Calculated properties

According to r2SCAN with HSE06 band edges, a tin-on-zirconium substitution in orthorhombic ZrO₂ [#29] (remark: further charges may be stable) has a zero-phonon transition energy for hole capture by the q = -2 defect of 4.12 eV, a Franck–Condon shift for hole capture at charge -2 of 1.06 eV, an average phonon energy for hole capture in charge state -2 of 61 meV, a Huang–Rhys factor (lower bound) for hole capture in the -2 charge state of 17.4, a classical energy barrier for hole capture by multiphonon emission at charge -2 of 2.19 eV and a photoluminescence peak energy for radiative recombination of a valence-band hole with the defect in charge state -2 of 3.06 eV.